First-principles data

Crystal; Symmetry; Case; Functional; Remark; Result
PuNF; R-3m; -; r2SCAN meta-GGA; -; "distance between the nearest plutonium and nitrogen atoms 2.23 angstrom; distance between the nearest plutonium and fluorine atoms 2.51 angstrom"
monoclinic OsNa5O6; C2/m; -; r²SCAN shifted to the HSE06 gap; -; refractive index at 589 nm 1.35
LaRhIrGe2; I-4m2; -; r2SCAN meta-GGA; -; "electric field gradient V_zz at Ir -6.88 ×10²¹ V/m²; EFG asymmetry (Ir) 0.00; absolute value of the nuclear quadrupole coupling constant of iridium 136 MHz; maximum iridium nuclear quadrupole resonance (NQR) frequency 67.9 MHz"
rhombohedral Si5O25P6; R-3; Nb at the Si position, site 6c at 0 0 0.18; r²SCAN with HSE06 band edges; -; "transition level ε(+/0) measured from the VBM 4.20 eV; transition level ε(+/0) measured down from the CBM 3.64 eV; transition level ε(0/-) measured from the VBM 5.77 eV; transition level ε(0/-) measured down from the CBM 2.07 eV; transition level ε(-/2-) measured from the VBM 5.94 eV; transition level ε(-/2-) measured down from the CBM 1.90 eV"
La2Cu2O2TeS; P4mm; Mn on Cu's site, in the growth that favours it most; r²SCAN with HSE06 band edges; -; E_f(q = +1, E_F = E_VBM) 0.00 eV
V2Ni3Ge; P63/mmc; -; r²SCAN + spin-orbit coupling; -; "V orbital moment for magnetization along the c axis -0.002 μB; Ni orbital moment for magnetization along the c axis 0.020 μB"
YAgSnS4; Imma; -; r2SCAN meta-GGA; -; hole-polaron mass m_pol 0.94 m0
triclinic Mn2SrAsN2; P-1; -; r2SCAN meta-GGA; -; "3d-projected electron count per Mn site in the occupied bands 5.4; VBM-referenced center of mass of the occupied Mn 3d partial DOS -3.66 eV; 4s-projected electron count per As site in the occupied bands 1.8; VBM-referenced center of mass of the occupied As 4s partial DOS -11.39 eV; 4p-projected electron count per As site in the occupied bands 4.1; VBM-referenced center of mass of the occupied As 4p partial DOS -3.17 eV"
Ba4GaBi; C2/c; -; r2SCAN meta-GGA; -; "absolute value of the nuclear quadrupole coupling constant of bismuth 177 MHz; maximum bismuth nuclear quadrupole resonance (NQR) frequency 29.3 MHz"
CdZn3Se4; Amm2; Gd on Cd's site, in the growth that favours it most; r²SCAN+rVV10 with HSE06 band edges; -; formation energy with the Fermi level at midgap 1.19 eV
rhombohedral SnGaIrSr; R3m; -; r2SCAN meta-GGA; -; "electric field gradient V_zz at Ir 18.3 ×10²¹ V/m²; EFG asymmetry (Ir) 0.00"
tetragonal Bi2TbO4I; P4/mmm; -; HSE06 hybrid DFT; 4f levels left out; "computed band gap in the presence of spin-orbit coupling 1.73 eV; computed smallest direct gap including spin–orbit coupling (SOC) 1.98 eV"
orthorhombic Au2Ag2Ba7; Imm2; 197Au Mössbauer spectrum; r2SCAN meta-GGA; -; "gold quadrupole splitting Δ -1.21 mm/s; electric field gradient V_zz at Au -10.6 ×10²¹ V/m²; EFG asymmetry (Au) 0.69"
monoclinic InSbS; C2/m; Cl at the S position; DD-RSH-CAM; further charges may be stable; transition level ε(+/-) measured down from the CBM 0.32 eV
CsCe2Se6; Immm; -; r²SCAN+rVV10; -; "mean atoms-in-molecules (AIM) charge on Cs 0.80 e; mean atoms-in-molecules (AIM) charge on Ce 1.82 e; mean atoms-in-molecules (AIM) charge on Se -0.74 e"
orthorhombic IrRb2CsF6; Pmmn; -; r2SCAN meta-GGA; -; "electric field gradient V_zz at Ir 0.74 ×10²¹ V/m²; EFG asymmetry (Ir) 0.20; absolute value of the nuclear quadrupole coupling constant of iridium 14.7 MHz; maximum iridium nuclear quadrupole resonance (NQR) frequency 7.39 MHz"